Computed values

KMg4Sb3 (R-3m, No. 166), (0001) in-plane biaxial strain of +1% by HSE06 hybrid DFT => computed lowest direct bandgap 1.268 eV, strain energy 1.624 meV per atom, average of the two in-plane principal stresses (tension taken as positive) 0.838 GPa
InAlS3 (C2/m, No. 12) by HSE06+D3(BJ) => enthalpy of formation -0.96 eV/atom
ScZrZn (P4/nmm, No. 129), with the lattice vectors of ScZrAl by GGA-PBEsol => density of states N(E) averaged over approximately E_F ± 0.2 eV 1.202 states/eV per atom, orientationally averaged unscreened plasma frequency 3.500 eV, intraband plasma energy for polarisation parallel to the basal plane 3.841 eV, unscreened plasma frequency along c 2.692 eV, orientationally averaged ρλ figure of merit 12.73 10⁻¹⁶ Ω m², basal-plane ρλ 10.49 10⁻¹⁶ Ω m²
NaN3 (C2/m) by r²SCAN+D3(BJ) => volume 13.6 Å^3/atom